| formula | symmetry | case | theory | remark | result |
|---|---|---|---|---|---|
| SnSi3Ge4 | Amm2 | - | LAK | doubtful: it includes the strain energy of another functional's geometry | E<sub>form</sub> 0.10 eV atom⁻¹ |
| TaMo<sub>3</sub> | P4/mmm | - | DFT-PBEsol | - | calculated density 12.28 g/cm³; average nearest-neighbor distance 2.731 Å; unit-cell edge length a 3.163 Å; c lattice constant 6.334 Å; mean distance between the tantalum site and the 8 closest atoms 2.761 Å |
| calcium hafnium sulfide | P3m1 | at the lattice parameters of SrHfS<sub>3</sub> | DFT-PBEsol | - | average nearest-neighbor distance 2.636 Å; mean distance between the calcium site and the 8 closest atoms 3.055 Å |
| Rb4Au7Sn2 | R-3m | +1.5% uniaxial strain along [0001] | DFT-r2SCAN | - | near-Fermi-level density of states (DOS, window half-width ≈ 0.4 eV) 0.241 states/eV per atom; strain energy E<sub>s</sub> 0.839 meV/atom; uniaxial normal stress (compression negative) 0.587 GPa |